Simulation summary

[hybrid DFT (HSE06)] C34H35N3O2 [P1]: calculated smallest direct gap = 3.97 eV, calculated band gap with SOC = 3.97 eV